First-principles data

Task: estimate the r2SCAN+rVV10 result for La6Ge2PSe3 (C2/m).
Answer: permittivity at 633 nm (ε1) 5.2 and permittivity at 633 nm (ε2) 6.3

Task: estimate the DFT (r2SCAN) result for Pd8Ga2S (C2/m).
Answer: permittivity at 633 nm (ε1) 0.12 and permittivity at 633 nm (ε2) 19